Calculated properties

polar o-Hf0.5Zr0.5O2 with 6.25% of the cations replaced by Si, clamped to the polar phase's (001) plane at +1% biaxial strain, in its own lowest orientation, one quasi-random Hf15Zr15Si2O64 cell by DFT (r2SCAN) (remark: not checked against measurements) => shortest edge of the pseudocubic cell 5.015 Å, middle edge of the pseudocubic cell 5.085 Å, longest edge of the pseudocubic cell 5.373 Å
the gas-phase dissociative electron attachment e⁻ + RuCl2Br → RuCl2 + Br⁻ by r2SCAN-D4//ωB97X-D3(BJ) (remark: not checked against measurements) => thermochemical threshold energy at 0 K -0.99 eV